Simulation summary

r²SCAN gives ScNi3B in Pm-3m a formation energy of -0.4 eV per atom. r2SCAN+rVV10 gives CaBe2Si2 in I4/mmm a formation energy of -0.3 eV per atom. r²SCAN predicts that ScMgSn2 in P4/mmm has a formation energy of -0.4 eV per atom. r2SCAN+rVV10 gives In3AlSe6 in Cm a formation energy of -0.7 eV per atom. PBE predicts that TlSb in Fm-3m has a formation energy of 0.2 eV per atom. r2SCAN+rVV10 gives CoSc(BO3)2 in R32 a formation energy of -2.6 eV per atom. r2SCAN+rVV10 predicts that Zn2TeSe in R3m has a formation energy of -0.7 eV per atom. r²SCAN predicts that LiGaTiO4 in Imma has a formation energy of -2.6 eV per atom.